compound & symmetry & case & theory & remark & result \\
\hline
α-Al2O3(0001) with mixed termination after chlorination, 5.1 terminal Cl and 5.1 bridging OH per square nanometre & - & Hf atom (in C9H24HfN3; bonded to 3 N, and to 2 Cl and O of the surface) of the adsorbed product of the step O-H* + Hf(NEtMe)4 → O-Hf(NEtMe)3* + HNEtMe, at a coverage of 0.73/nm² & HSE06 ΔSCF on r²SCAN+rVV10 geometries & its lab check passed, but had no case like this; its calibration, in a metal, may not carry over; the product may have lower forms; less sure for a transition metal in a compound & EB(Hf 4f7/2) (adsorbate-free surface E_vac = 0, calibrated to one experimental line) 23.75 eV \\
(101) surface of α-cristobalite SiO2 with 4.9 Q³ silanols/nm² & - & band of the O-H stretch of weakly hydrogen-bonded OH bonded to Si (the higher in wavenumber of 2 such; 2 modes per cell) at the reacting site before the step Hf-O-H* + ZrCl4 → Hf-O-ZrCl3* + HCl (earlier: HfCl4 binds at O-H and loses Cl as HCl, then H2O replaces the grafted group's Cl with OH, releasing HCl (three times)), in-plane cell area of 1.6 nm² & PBEsol & such values missed their lab check in r2SCAN+rVV10 & harmonic vibrational frequency (intensity-weighted average) 3605 cm^-1 \\
amorphous In-Ga-Zn oxide (In:Ga:Zn = 4:1:1) & - & nearest metal to an H on metal at an O vacancy holding one H (charge +1) & HSE06 ΔSCF on r²SCAN geometries & not checked against measurements; a learned potential made the glass; without the cell's charged background, about 0.2 eV higher per unit of positive charge; some sites include a lasting rearrangement of the glass & In 3d BE shift vs. the defect-free film's In mean (average of 14 In sites) 0.20 eV; minimum In 3d core-level shift (CLS) across 14 In sites, referenced to the mean In binding energy in the defect-free film -0.09 eV; In 3d core-level binding energy shift relative to the In average in the defect-free film (maximum over 14 sites where the atom is In) 0.52 eV; mean In 3d binding-energy shift of the 6 sites coordinated by 4 O and 1 H, referenced to the mean for In in the defect-free film 0.19 eV; mean In 3d binding-energy shift of the 8 sites coordinated by 5 O and 1 H, referenced to the mean for In in the defect-free film 0.20 eV \\
the aqueous cleavage of the Cd-Te bond of Cd(OH)(H2O)2-TeH (a cluster model of CdTe) by water & - & 3 further explicit waters, in pure water, hydrolysis & PBE0-D3(BJ)/SMD//B3LYP-D4 & this method missed its lab check; a structure keeps a stray imaginary mode; includes the metal's uptake of water; the metal may hold too few waters & relative Gibbs energy of the pre-reactive complex (25 °C, separated reactants as zero) -11.7 kJ/mol; ΔG(separated reactants → TS) at 25 °C for Cd–Te rupture 55.8 kJ/mol; ΔG(separated reactants → product complex) at 25 °C 52.5 kJ/mol \\
the first transition state in the aqueous cleavage of the B-O bond of B(OH)2-OSi(OH)3 (a cluster model of borosilicate glass) by F⁻ & - & no further explicit waters, etchant at 1 mol/L, associative path; at this point: B-F forms & B3LYP-D4/C-PCM & - & B–O distance to the leaving group 1.397 angstrom; unsigned wavenumber of the imaginary mode 224 cm^-1; incipient B–F bond length 2.110 angstrom; bond angle between the attacking and departing groups 97 deg \\
4H-SiC & P63mc & Ir on C's site, 4H polytype, quasi-cubic (k) C site, charge -1, Ir relaxed off the site, no free-carrier scattering, 1e20 defects/cm³, averaged over directions & PBEsol (partly with r²SCAN force constants) + T-matrix and Boltzmann transport & the same calculation in r2SCAN missed its lab check on dopants that give free carriers; the defect's scattering is probably a little low; from a small supercell, whose images affect the defect strongly & phonon thermal conductivity degradation (T = 300 K) 75 %; thermal resistivity increment ΔW (300 K) 7.2 m K/kW \\
reaction Mo(N(CH3)2)4* → Mo(N(CH3)2)3* + N(CH3)2* on Si-terminated tetragonal MoSi2(112) & - & - & rev-vdW-DF2 & this method puts whole depositions too far uphill & reaction energy relative to isolated adsorbed species, without coadsorbate interactions -2.41 eV \\
C interstitial near the nitrided SiO2/4H-SiC interface on the polar (0001) and (000-1) faces & - & 0.4 Å into the 4H-SiC from interface 1, the Si face, (0001), of 4H-SiC against nitrided SiO2, bonded to 4 Si at charge +2, bonded to 4 Si at charge -2 & HSE06 & one site in one model; the defect moves or rebonds away from this site; a charge may be bound only by the small cell; its depth differs with its charge; this method missed its lab check & Fermi level above the 4H-SiC VBM at which charge states +2 and +1 have equal formation energy 0.60 eV; depth of the +2/+1 charge transition level below the conduction band edge of 4H-SiC 2.53 eV; +2/+1 CTL referenced to the VBM of amorphous SiO2 3.12 eV; Ec − E(+2/+1), amorphous SiO2 4.35 eV \\